DFT results

compound & space group & case & theory & remark & result \\
\hline
zinc blende SiGe & - & Y substitutional on Si (YSi), an ordered alloy, charge -1, atom: Si with 4 Ge at 2.41 to 2.43 Å and 1 Y at 3.26 Å, 2.4 Å from the defect & r²SCAN & leaves out electrons in basins with no nucleus & Bader charge of Si (ground state) 0.10 e; change in the Bader charge of Si (from the perfect crystal) -0.25 e \\
dimerized Si(100) (2×1) with a monolayer of H, one on each dimer atom & - & surface Si atom (bonded to 3 Si, and to O of the adsorbate; level with the adsorbate-free surface's top heavy atom) beside reacted butanal (turned into C4H9O (with H from the slab, on Si)), coverage 0.85 per nm² & r2SCAN on r2SCAN+rVV10 geometries & other products may be lower & Bader charge of Si (ground state) 0.89 e; Bader charge of Si (with the core hole, counting its charge) -0.22 e \\
amorphous SiO₂ with a surface OH density of 4.1 nm⁻² & - & Si atom (in SiH3; bonded to 3 H, and to O of the surface) of the adsorbed product of the step O-H* + Si2H6 → O-SiH3* + SiH4, coverage 0.69 per nm² & r2SCAN on r2SCAN+rVV10 geometries & one small patch, and a learned potential made the glass; the surface is metastable, as it has a lower form; the product may have lower forms & Bader charge of Si (ground state) 2.79 e; Bader charge of Si (with the core hole, counting its charge) 2.15 e; adsorbate's gain of Bader electrons with the core hole (which overstates the charge transfer) 0.23 \\
bare (010) surface of NiSi (space group Pnma, b < a and b < c) & - & surface Si atom (bonded to 4 Ni and Si, and to C of the adsorbate; 0.1 Å above the adsorbate-free surface's top heavy atom) beside intact adsorbed CO2, coverage 0.89 per nm² & r2SCAN on r2SCAN+rVV10 geometries & the thin slab distorts; the surface is metastable, as it has a lower form & Bader charge of Si (ground state) 0.85 e; Bader charge of Si (with the core hole, counting its charge) -0.03 e \\
amorphous Al₂O₃ with 7.2 F atoms/nm² & - & Si atom (bonded to 4 F, and to O of the surface) of intact adsorbed SiF4, coverage 0.90 per nm² & r2SCAN on r2SCAN+rVV10 geometries & one small patch, and a learned potential made the glass; the surface is metastable, as it has a lower form; at best metastable, as a reacted form is lower; a bond of the surface opens & Bader charge of Si (ground state) 3.27 e; Bader charge of Si (with the core hole, counting its charge) 3.54 e; adsorbate's gain of Bader electrons with the core hole (which overstates the charge transfer) 0.32 \\
β-Si3N4 & P63/m & C on N's site next to a vacancy of N, charge +2, on the N site with 3 Si at 1.73 Å and the N site with 3 Si at 1.73 to 1.74 Å, atom: Si with 1 C at 1.68 Å and 2 N at 1.69 Å, 1.7 Å from the defect & r²SCAN & - & Bader charge of Si (ground state) 2.81 e; change in the Bader charge of Si (from the perfect crystal) -0.27 e \\
p(2×2)-O/Ir(111) (0.25 ML, fcc hollow) & - & Si atom (in Cl3Si; bonded to 3 Cl, and to O of the surface) of reacted SiCl4 (split into Cl3Si (on Ir and O) and Cl (on Ir)), coverage 0.98 per nm² & r2SCAN on r2SCAN+rVV10 geometries & other products may be lower & Bader charge of Si (ground state) 2.97 e; Bader charge of Si (with the core hole, counting its charge) 2.53 e; adsorbate's gain of Bader electrons with the core hole (which overstates the charge transfer) 0.67 \\
bare AlN(10-10) & - & Si atom (in C3H9Si; bonded to 3 C, and to N of the surface) of reacted SiMe4 (split into C3H9Si (on Al and N) and CH3 (on Al)), coverage 1.08 per nm² & r2SCAN on r2SCAN+rVV10 geometries & other products may be lower & Bader charge of Si (ground state) 2.83 e; Bader charge of Si (with the core hole, counting its charge) 2.05 e; adsorbate's gain of Bader electrons with the core hole (which overstates the charge transfer) 0.38 \\
bare CoSi2(111), ending in a Si-Co-Si trilayer & - & surface Si atom (bonded to 3 Co and 3 Si, and to N of the adsorbate; level with the adsorbate-free surface's top heavy atom) beside intact adsorbed HNEt2, coverage 0.91 per nm² & r2SCAN on r2SCAN+rVV10 geometries & - & Bader charge of Si (ground state) 0.88 e; Bader charge of Si (with the core hole, counting its charge) 0.02 e \\
sinoite (Si₂N₂O) & - & H interstitial (Hᵢ), charge -1, atom: Si with 1 H at 1.52 Å, 1 O at 1.66 Å and 3 N at 1.77 to 1.98 Å, 1.5 Å from the defect & r²SCAN & - & Bader charge of Si (ground state) 3.06 e; change in the Bader charge of Si (from the perfect crystal) -0.07 e \\